First-principles data

We ran r²SCAN+rVV10 on a top Al atom (originally bonded to 3 O) carrying 3 SCH3 (the surface has 3 H on its O atoms) on bare (0001) surface of α-Al₂O₃ (surface unit cell of 1.37 nm²) and found that its Bader charge q of the aluminum atom is 2.49 e, its total net charge on the ligands (Bader) is -2.36 e, its Al atom outward displacement is 1.18 Å, its minimum bond length of the Al atom to the surface is 1.92 Å and its number of bonds still linking the Al atom to the surface is 3.